| crystal | case | functional | principal ¹⁴N hyperfine value (smallest in size) [MHz] | principal ¹⁴N hyperfine value (middle in size) [MHz] | principal ¹⁴N hyperfine value (largest in size) [MHz] | core-polarization part of the isotropic ¹⁴N hyperfine coupling [MHz] |
|---|---|---|---|---|---|---|
| hexagonal boron nitride | vacancy-boron pair (V$_\text{N}$–B$_\text{N}$), at the measured lattice, charge 0, spin 1/2, about Cs symmetry, nucleus: N with 3 B at 1.39 to 1.44 Å, 2.51 Å from the atom with the most spin | HSE06 hybrid DFT | -1.11 | -1.51 | 4.90 | -2.06 |